r2SCAN run on InGaZnO4 with an amorphous structure, O atom (bonded to 2 Ga and 1 Zn; 3.03 Å from the defect) at an O vacancy holding one H (charge -1; as H on metal; the missing O was bonded to 1 In, 1 Ga and 1 Zn; nearest metals In at 1.6 Å, Ga at 1.7 Å, Zn at 2.5 Å, Zn at 2.7 Å and Ga at 3.7 Å) (remark: not checked against measurements; a learned potential made the glass; metals trap two of the electrons, and in HSE06 such forms are almost never as stable as charge +1; without the cell's charged background, about 0.2 eV higher per unit of positive charge; with the core hole its sign may differ) finished: O 1s BE shift (initial state only) vs. mean O BE of the defect-free film = -0.09 eV, O 1s binding energy shift in the initial-state approximation, relative to the same atom without the defect = -0.08 eV